- AuCd (space group P63/mmc): DFT (PBE) (remark: doubtful) density ρ 11.11 g/cc [lab value: AuCd (trigonal, P31m): density 14.02 g/cm³ (298 K, X-ray density, X-ray diffraction)]
- C2NbV (space group P-6m2): DFT (PBEsol) density ρ 5.942 g/cc, avg. NN distance rNN 2.063 angstrom, a-axis lattice constant 3.573 angstrom, c lattice constant 4.243 angstrom, average distance from the V site to its 5 nearest neighbors 2.086 angstrom
- B4InP5 (space group R3m): rev-vdW-DF2 density ρ 3.642 g/cc, avg. NN distance rNN 2.020 angstrom, a-axis lattice constant 3.170 angstrom, c lattice constant 49.18 angstrom, average P-site bond length (first coordination sphere) 1.951 angstrom
- KLaO6Ti2 (space group Fm-3m): DFT (PBE) density ρ 5.052 g/cc, avg. NN distance rNN 2.129 angstrom, a-axis lattice constant 7.863 angstrom, average distance from the Ti site to its 6 nearest neighbors 1.966 angstrom